{"formula": "Si–N bond rupture upon H3PO4 attack on the silicon nitride model compound Si(OH)3-NHSi(OH)3 in aqueous media", "case": "3 additional explicit H₂O, etchant at 1 mol L⁻¹, associative reaction path", "xc": "ωB97M-V/SMD//B3LYP-D4", "remark": "this method missed its lab check", "electronic energy of the first intermediate relative to the separated reactants (adduct) [kJ/mol]": -72.4, "electronic energy of the second transition state relative to the separated reactants (H transfer) [kJ/mol]": -60.6, "electronic energy of the second intermediate relative to the separated reactants (adduct) [kJ/mol]": -69.0, "electronic energy of the third transition state relative to the separated reactants (Si-N breaks and H transfer) [kJ/mol]": -50.4}